Calculated properties

Calculations on BaFeSbO6 (space group P312) (ferromagnetic (10-11) sheets with alternating magnetization) with OFR2 yield a largest spin moment on one atom of 2.274 μB.
Calculations on Pt3CoCu6Al2 (space group Cm) with r2SCAN meta-GGA yield a density of states within about 0.4 eV of the Fermi level of 0.311 states/eV per atom, a spin polarisation near the Fermi level of -10.62 % and a largest spin moment on one atom of 1.940 μB.